DFT results

formula; space group; case; functional; result
Rb2CuTaSe4; No. 70; Ta on the Cu site (TaCu); hybrid DFT (HSE06); "transition level ε(+/0) measured from the VBM 1.14 eV; transition level ε(+/0) measured down from the CBM 1.77 eV"
La2GaN3; No. 15; (10-1)-oriented surface, LaGa-terminated, with LaN2 beneath; DFT (r2SCAN); "out-of-plane displacement of outer lanthanum atoms (positive away from the slab centre) -0.37 Å; out-of-plane displacement of outer gallium atoms (positive away from the slab centre) -0.32 Å"